compound & space group & case & theory & one-dimensional root-mean-square displacement of oxygen at 298 K from r2SCAN [angstrom] \\
\hline
Cr$_6$O$_{11}$ & P-1 & element: O & r2SCAN, harmonic & 0.065 \\
Sc$_2$MoO$_6$ & P321 & element: O & r2SCAN, harmonic & 0.079 \\